DFT results

Cu2MgSiSe3Te (Cm)
functional: HSE
unit-cell parameter a: 8.256 Å
cell parameter along the b axis: 8.195 Å
lattice constant c: 6.887 Å
crystal density: 4.785 g/cc
mean distance to the closest neighbouring atom: 2.399 Å
angle β between the conventional lattice vectors a and c: 125.9 deg

AlIn6As4Sb3 (R3m)
functional: HISS
theoretical energy gap between occupied and unoccupied states: 0.132 eV

Ta2ScSr3O9 (P-3m1), Ba-for-Sr substitution (site 2 of 2), 1-in-6 replacement
functional: SevenNet-l3i5 (machine-learned potential)
ΔE_sub: -0.03 eV

Al4PAs3 (Pm), neutral As self-interstitial, supercell of 32 atoms
functional: MS2
theoretical maximum bandgap in the neighbourhood of the Fermi energy: 0.886 eV
theoretical energy gap between occupied and unoccupied states: 0.166 eV

RhV (P4/mmm), Ni-for-Rh substitution, 1-in-16 replacement
functional: PET-OMat-S (machine-learned potential)
ΔE_sub: 0.39 eV

BiAg2O3 (Pnn2), Br-for-O substitution (site 1 of 3), 1-in-12 replacement
functional: r²SCAN
unit-cell parameter a: 6.136 Å
cell parameter along the b axis: 6.346 Å
lattice constant c: 10.17 Å
mean dopant–neighbour distance over the 3 closest atoms: 2.949 Å
change in cell volume per atom: 7.665 %

Cu5Rh2 (0 0 1) surface (C2/c), film thickness 10.0 Å
functional: HSEsol
DOS within ~0.2 eV of E_F: 0.362 states/eV per atom

Zn2Au2LaMg (P-3m1)
functional: MACE-MPA-0 (machine-learned potential)
remark: without LO-TO splitting
maximum zone-center phonon frequency (no LO-TO splitting): 185 1/cm

AlCoLa (Pbcm)
functional: r²SCAN+rVV10
ΔH_f: -0.26 eV/atom

Mn4TiHf (F-43m), Mo-for-Ti substitution, 1-in-4 replacement
functional: r²SCAN
remark: doubtful
ΔE_sub: 0.73 eV

Fe2PtPdSi2 (P4mm)
functional: PBEsol+DMFT
largest paramagnetic-state d-shell local moment at long times: 1.481 μB
instantaneous d-shell moment (maximum over sites): 2.128 μB

In3ZrHf2 (0 1 0) surface (Cmmm), film thickness 13.1 Å
functional: optB88-vdW
work function φ: 4.14 eV

CoPTe (Pmn21), neutral vacancy on the P sublattice, 24-atom supercell, elemental reference states
functional: GGA-PBEsol
E_form: 2.43 eV

WNiSi (Pnma), (001) surface, 10.4 Å film
functional: GGA-PBEsol
work function φ: 4.62 eV

CaMg3 (P63/mmc)
functional: HSE
theoretical E_gap: 0.00 eV

Cd2PbSnBr4I4 (P-1)
functional: r²SCAN+rVV10
crystal density: 5.384 g/cc
mean distance to the closest neighbouring atom: 2.915 Å
unit-cell parameter a: 7.860 Å
cell parameter along the b axis: 7.974 Å
lattice constant c: 8.533 Å
mean bond length at the Pb site for 6-fold coordination: 3.093 Å